First-principles data

orthorhombic chromium(II) orthosilicate (Cr2SiO4) [Fddd], (111)-oriented surface / r2SCAN / γ_surf: 0.84 J/m2
trigonal Co3IrMn2 [P3m1] / r2SCAN / ρ_calc: 10.49 g/cc / decomposition energy (negative if stable): 156 meV atom⁻¹ / energy of cohesion: 4.70 eV atom⁻¹ / Fermi-level density of states: 0.52 per eV per atom
hexagonal B6Co5Ti7 [P6/mmm] / r2SCAN / formation energy: -0.58 eV atom⁻¹
tetragonal Ru2ScSi2 [I4/mmm] / r2SCAN / bulk elastic modulus: 175 GPa
Ga3S4 [C2/m] / r2SCAN+rVV10 / ρ_calc: 3.42 g/cc / decomposition energy (negative if stable): 20 meV atom⁻¹ / energy of cohesion: 3.84 eV atom⁻¹
tetragonal As2GaMnO8 [I-4] / HSE06 / formation energy: -1.51 eV atom⁻¹
orthorhombic CuIn2O4 [Imma] / r2SCAN+U / magnetization M: 0.00 Bohr magnetons per atom
rhombohedral Hf7Mg3N14Na3Ta [R3] / PBEsol / ρ_calc: 9.24 g/cc / decomposition energy (negative if stable): 50 meV atom⁻¹
hexagonal B2C2Ti2W [P-6m2] / r2SCAN / shear elastic modulus: 146.4 GPa / Young modulus: 376 GPa
hexagonal RhSbSe5Zr [P6_3mc] / r2SCAN+rVV10 (remark: the magnetic order is undecided) / site magnetic moment (max.): 0.08 Bohr magnetons / magnetization: 0.01 T / magnitude of the spin polarization at the Fermi level: 58 % / ferromagnetic stabilization energy relative to the lowest competing magnetic order: 3 meV per magnetic atom
NbBeB [P-6m2] / HSE06 / calculated energy gap: 0.00 eV
rhombohedral iron orthosilicate (Fe2SiO4) [R3m] / r2SCAN / formation energy: -2.04 eV atom⁻¹; vs measured: Fe2SiO4 (fayalite, Pnma): formation enthalpy = -1479.9 kJ/mol (298 K)
Cu3GaO3 [P-1] / r2SCAN / calculated energy gap: 0.00 eV
monoclinic Hg2Mn3O8 [C2/m] / r2SCAN+U / site magnetic moment (max.): 2.68 Bohr magnetons / magnetization: 0.00 T / ferromagnetic stabilization energy relative to the lowest competing magnetic order: -1 meV per magnetic atom
NiAs-type manganese(II) oxide / r2SCAN+U / shear elastic modulus: 58 GPa / Young modulus: 155 GPa; vs measured: MnO (cubic, Fm-3m): Young's modulus = 173 GPa (polycrystal, 293 K, isotropic average from single-crystal data); MnO (manganosite, Fm-3m): shear modulus = 68.1 GPa (single crystal, 298 K, Hill average from single-crystal moduli)
LaTiSbS6 [P21/m] / r2SCAN+rVV10 / formation energy: -1.24 eV atom⁻¹
Ni2SnRuO6 [Pmn21] / r2SCAN+U+rVV10 / calculated energy gap: 0.00 eV
trigonal CN4Ti2 [P-3m1] / r2SCAN+rVV10 / ρ_calc: 2.90 g/cc / decomposition energy (negative if stable): 301 meV atom⁻¹ / energy of cohesion: 6.14 eV atom⁻¹
orthorhombic BaInSi2Y3 [Pmmm] / r2SCAN (remark: the magnetic order is undecided) / site magnetic moment (max.): 0.17 Bohr magnetons / magnetization: 0.00 T / magnitude of the spin polarization at the Fermi level: 0.00 % / ferromagnetic stabilization energy relative to the lowest competing magnetic order: -20 meV per magnetic atom
rhombohedral Ba2O6PtSi [R-3m] / r2SCAN / ρ_calc: 7.62 g/cc / decomposition energy (negative if stable): 171 meV atom⁻¹ / energy of cohesion: 5.47 eV atom⁻¹
monoclinic OSnSr [C2/m] / r2SCAN / average volume per atom: 23.2 Å³/atom
hexagonal C2Zr7 [P6_3/mmc] / r2SCAN / formation energy: -0.47 eV atom⁻¹
Mg2Mn2C3 [C2/m] / r2SCAN / ρ_calc: 4.10 g/cc / decomposition energy (negative if stable): 196 meV atom⁻¹ / energy of cohesion: 4.51 eV atom⁻¹ / Fermi-level density of states: 0.31 per eV per atom
cubic As4CoMn4Ni3 [P-43m] / r2SCAN / average volume per atom: 14.6 Å³/atom